With HSE06 ΔSCF on r2SCAN geometries, we obtain for a defect pair of Cl replacing O and Na replacing Cu (Cl<sub>O</sub>–Na<sub>Cu</sub>) in cuprite (cuprous oxide) (charge +1, atom: Na with 3 O at 2.14 to 2.32 Å, 1 Cl at 2.51 Å and 2 Cu at 2.61 to 2.67 Å, part of the defect) (remark: such values missed their lab check, which had only other elements) a ΔE<sub>B</sub>(Na 1s) relative to Na_Cu (q = 0) of 0.57 eV.